r2SCAN+D3(BJ)-ATM predicts that Cs2Rb2OBr2 (I4/mmm) has an E$_f$ of -1.75 eV atom⁻¹.

r2SCAN+SOC gives ZrCu4ZnAl2 (P4/mmm) an E$_f$ of -0.24 eV atom⁻¹.

optB88-vdW gives Na$_2$RhO$_2$F (P-3m1) an E$_f$ of -1.96 eV atom⁻¹.

r2SCAN predicts that ScPd$_4$InGa$_2$ (P4/mmm) has an E$_f$ of -0.71 eV atom⁻¹.

PBEsol predicts that K2SnHfTe2Se2 (P2/m) has an E$_f$ of -0.93 eV atom⁻¹.

r2SCAN predicts that CaAlAg$_4$ (F-43m) has an E$_f$ of -0.11 eV atom⁻¹.

SevenNet-l3i5+D3(BJ) (machine-learned potential) gives Mg$_5$SSe$_4$ (R3m) an E$_f$ of -1.27 eV atom⁻¹.

r2SCAN gives Ba$_2$CaSeO$_6$ (Fm-3m) an E$_f$ of -2.38 eV atom⁻¹.